{"formula": "YIn6", "sg": "P4/nbm", "case": "(101) surface, 7.7 Å film", "xc": "HSE", "work function [eV]": 4.19}
{"formula": "La4SSe5", "sg": "Immm", "xc": "GGA-PBEsol", "elastic Debye temperature [K]": 214.2}
{"formula": "monoclinic AgSbS₂ (1 0 0) surface", "sg": "P2/c, No. 13", "case": "9.8 Å thick film", "xc": "GGA-PBEsol", "ionization potential [eV]": 5.25}
{"formula": "cubic Mn₁₆Al₁₅As", "sg": "Fm3̄m, No. 225", "xc": "GGA-PBEsol", "density of states within about 0.4 eV of the Fermi level [states/eV per atom]": 0.969, "spin polarisation near the Fermi level [%]": -76.46, "largest spin moment on one atom [μB]": 1.706}
{"formula": "trigonal Ca₃AuAl₃Ge₂", "sg": "P31m, No. 157", "case": "neutral Al-on-Ca antisite defect, 27-site supercell", "xc": "HSE", "density of states within about 0.4 eV of the Fermi level [states/eV per atom]": 0.195}
{"formula": "Ca2Cu2Si", "sg": "C2/c", "xc": "r2SCAN+D3(BJ)", "calculated band gap [eV]": 0.00}
{"formula": "rhombohedral La₂Pd₆Al (0001) surface", "sg": "R3̄m, No. 166", "case": "5.8 Å thick film", "xc": "r²SCAN", "work function [eV]": 3.99}
{"formula": "Fe5Sn", "sg": "C2/m", "case": "(100) surface, 14.3 Å film", "xc": "HSE12s", "density of states within about 0.2 eV of the Fermi level [states/eV per atom]": 0.252, "spin polarisation near the Fermi level [%]": 1.87, "largest spin moment on one atom [μB]": 3.323}
{"formula": "La4InGa2", "sg": "R-3m", "case": "(10-11) surface, 13.4 Å film", "xc": "GGA-PBEsol", "work function [eV]": 2.82}
{"formula": "Ba2MgF6", "sg": "P-3m1", "xc": "r2SCAN+D3(BJ)-ATM", "calculated widest gap near the Fermi level [eV]": 8.252, "calculated gap between filled and empty levels [eV]": 8.252}
{"formula": "orthorhombic perovskite KNbO₃", "case": "S on the O site (5-fold site), 16.7% S-doped", "xc": "r²SCAN", "lattice constant a [Å]": 4.381, "lattice constant b [Å]": 5.769, "lattice constant c [Å]": 5.889, "mean distance from the doped site to its 2 nearest neighbours [Å]": 2.432, "change in volume per atom [%]": 14.36}
{"formula": "monoclinic SrTaF₇ (0 1 0) surface", "sg": "P2₁/m, No. 11", "case": "14.4 Å thick film", "xc": "r2SCAN+rVV10+SOC", "ionization potential [eV]": 9.66}
{"formula": "triclinic La₃Ag₃In", "sg": "P1̄, No. 2", "xc": "SevenNet-0 (machine-learned potential)", "volume [Å³ per atom]": 28.4}
{"formula": "rhombohedral MgIn₂SnO₆", "sg": "R3, No. 146", "xc": "r²SCAN", "bulk modulus [GPa]": 164}
{"formula": "rhombohedral ScNi₂AsO₆", "sg": "R3, No. 146", "xc": "PBEsol+SOC", "largest spin moment on one atom [μB]": 1.382, "largest orbital moment on one atom, in size [μB]": 0.114}
{"formula": "tetragonal WIr₂In (1 1 0) surface", "sg": "P4/mmm, No. 123", "case": "16.1 Å thick film", "xc": "r²SCAN", "work function [eV]": 4.66}
{"formula": "Sr6HfO8", "sg": "Fm-3m", "xc": "r²SCAN", "energy of formation [eV per atom]": -3.23}
{"formula": "monoclinic Ga₇PAs₆", "sg": "Cm, No. 8", "case": "neutral vacant Ga site (site 6 of 7), 42-atom cell, μi = μi(pure element)", "xc": "r²SCAN", "remark": "doubtful", "defect formation energy [eV]": 3.60}
{"formula": "Ti5In2", "sg": "C2/m", "xc": "DFT-LDA", "density of states within about 0.4 eV of the Fermi level [states/eV per atom]": 1.193}
{"formula": "tetragonal CsCuF₃", "sg": "I4/mcm, No. 140", "xc": "PBEsol+DMFT", "largest lasting moment of a d shell in the paramagnet [μB]": 0.951, "largest instantaneous moment of a d shell [μB]": 0.981}
{"formula": "cubic CrSbSe", "sg": "P2₁3, No. 198", "case": "neutral vacant Sb site, 24-site supercell", "xc": "HSE", "calculated widest gap near the Fermi level [eV]": 0.521, "calculated gap between filled and empty levels [eV]": 0.521, "net spin moment of the cell [μB]": 25, "largest spin moment on one atom [μB]": 3.548}
{"formula": "orthorhombic CuAl₅", "sg": "Pmmm, No. 47", "xc": "EAM (force field)", "remark": "without LO-TO splitting", "top optical phonon [cm⁻¹]": 372}
{"formula": "orthorhombic Pd₃Cu₅", "sg": "Cmmm, No. 65", "case": "neutral vacant Pd site (next to 8 Cu and 4 Pd), 32-atom cell, Cu-rich growth conditions", "xc": "HSE", "remark": "doubtful: it includes the strain energy of another functional's geometry", "defect formation energy [eV]": 0.87}
{"formula": "NbSn2Te4Se2", "sg": "C2/m", "xc": "r2SCAN+D3(BJ)", "density of states within about 0.4 eV of the Fermi level [states/eV per atom]": 0.401}